First-principles data

ωB97X-D3(BJ) predicts that gaseous ZnF2 (name: zinc difluoride) has a Hirshfeld partial charge on zinc of 0.72 e and a charge on each fluorine atom by Hirshfeld partitioning of -0.36 e. r2SCAN on r2SCAN+rVV10 geometries gives a surface Ir atom (bonded to 9 Ir, and to Cl of the adsorbate; level with the adsorbate-free surface's top heavy atom; one of 3 alike) beside reacted SiCl2 (split into ClSi (on Ir) and Cl (on Ir)) on bare Ir(111) (coverage 0.98 per nm²) (remark: other products may be lower) an Ir Bader charge (ground state) of 0.05 e, a Q_Bader of Ir (final state, incl. core-hole charge) of -0.11 e and a spread of the Ir 4f7/2 initial-state shifts across like atoms (highest minus lowest) of 0.07 eV. ωB97X-D3(BJ) predicts that the gas-phase oxidative addition Fe(CO)4 + H2 → FeH2(CO)4 has a Hirshfeld charge q_Fe in reactant 1 of -0.01 e, a d(H–H) of the reacting bond in the second reactant of 0.76 Å and a MBO of the reacting H–H bond in reactant 2 of 1.00. r2SCAN on HSE06 geometries gives an iron–gallium defect pair (Fe_i–Ga_Si) in diamond cubic Si (charge +1, spin 2, about Cs symmetry, nucleus: Si with 4 Si at 2.35 to 2.36 Å, 4.8 Å from the atom with the most spin, mean of 2 alike) (remark: the isotropic part lacks core polarization) an isotropic hyperfine constant a(²⁹Si) of -3.70 MHz and a ²⁹Si anisotropic hyperfine parameter b (with A∥ = a + 2b) of -1.51 MHz. r2SCAN + Boltzmann transport with a constant mean free path predicts that RbC8 in Fddd (r2SCAN structure, axes a < b < c) (remark: this method missed its lab check; so anisotropic that a polycrystal's value can lie far from the mean) has a Hall carrier concentration nH at 295 K (from the magnitude of the mean RH) of 1.65 ×10²² cm⁻³ and a Hall mobility at 295 K divided by the mean free path in nm of 1.73 cm²/Vs. a collision-limit estimate on r2SCAN-D4//PBE0-D3(BJ) predicts that the gas-phase reaction SiF3(NHtBu) → SiF3 + NHtBu (remark: not checked against measurements) has a log10 of the upper-bound first-order rate constant (s⁻¹) in the high-pressure limit at 200 °C of -29.3, a log10 of the upper-bound first-order rate constant (s⁻¹) in the high-pressure limit at 300 °C of -20.7 and a log10 of the upper-bound first-order rate constant (s⁻¹) in the high-pressure limit at 400 °C of -14.7. ωB97M-V//ωB97X-D3(BJ) gives the gas-phase ion-pair formation e⁻ + tBuOH → CH3C(CH2)(CH3)OH⁺ (rearranged) + H⁻ + e⁻ (parent molecule: tert-butanol) (remark: not checked against measurements) a 0 K thermochemical limit for the reaction of 9.33 eV. r2SCAN+rVV10 predicts that the reaction Si-CH3 + CH3OH → Si-OCH3 + CH4 of one molecule with one Si-CH3 bond in hydrogenated amorphous silicon carbonitride (SiCN:H) with 39% H (modelled as Si36N22C28H54) (at one 1.86 Å bond picked as typical, with the attacked Si bonded to 3 N and 1 C, and the leaving C to 3 H and 1 Si at angles of 109°, 112° and 113° to the bond, in the product) (remark: the glass is a bond-switching model) has a Si···O separation of the attacked centre and the guest molecule's O of 1.64 Å.